Formula; Symmetry; Theory; Result
Ta₄Mo₃Cr; P4/mmm, tetragonal; r2SCAN; "width of the photon-energy range with hyperbolic dispersion 0.00 eV; mean imaginary dielectric constant ε₂ due to interband transitions at wavelengths of 800 to 2500 nm 35"
Na₃Pu₂ZrS₆; C2/m, monoclinic; r2SCAN; "minimum Zr–S interatomic distance 2.63 Å; minimum Pu–S interatomic distance 2.79 Å; minimum Na–S interatomic distance 2.86 Å"
Li₂CdGe; Fm3̄m, cubic; r2SCAN; "bare intraband plasma frequency ħω_p 6.43 eV; lowest volume plasmon energy Ep 11.47 eV; solar absorptance of an opaque sample 33 %; daylight transmission at 10 nm thickness 8 %; mean imaginary dielectric constant ε₂ due to interband transitions at wavelengths of 800 to 2500 nm 7.7"
Mn₂PtAl; I4̄m2, tetragonal; r2SCAN; "real part of the dielectric function at 633 nm 7.1; optical dielectric constant (imaginary part, 633 nm) 26"
NiPt₃Cu₄; Immm, orthorhombic; r2SCAN; "average net Bader charge per Ni atom 0.45 e; average net Bader charge per Pt atom -0.51 e; average net Bader charge per Cu atom 0.27 e"
L-SbOF; Pnma; r²SCAN+rVV10; valence-band separation Ev1 − Ev2 0.00 eV
ScHfAu₆; C2/m, monoclinic; r2SCAN; electronic density of states N(EF) with SO coupling 0.40 per eV per atom
Fe₂NiPdN; P4/mmm, tetragonal; r2SCAN; "ε2^inter(3 eV) 12; ε2^inter(5 eV) 9.9"
Ba2VO2F5; P-1; r2SCAN; "principal EFG component Vzz at the V site -6.25 ×10²¹ V/m²; EFG asymmetry parameter η at the V site 0.27; magnitude of the V quadrupole coupling constant 7.85 MHz; highest V NQR frequency 1.67 MHz"
Tl₃Sm₂TmSe₆; C2/m, monoclinic; r²SCAN+rVV10; "electron effective mass for density of states calculations 3.7 m0; effective DOS Nc (T = 300 K) 1.8e+20 cm^-3; energy difference between the first and second conduction bands 0.17 eV; effective mass (holes) 0.28 m0; density of states effective mass of holes 0.30 m0; effective density of states in the valence band at room temperature 4.1e+18 cm^-3"
Sc₃Pd₂; P4/mbm, tetragonal; r2SCAN; Fermi-level density of states 0.69 per eV per atom
Ba₃In₂O₅Cl₂; I4/mmm, tetragonal; r2SCAN; "elastic tensor component C11 140 GPa; elastic tensor component C12 85.1 GPa; elastic tensor component C13 40.1 GPa; elastic tensor component C33 86.5 GPa; elastic tensor component C44 28.8 GPa; elastic tensor component C66 67.2 GPa"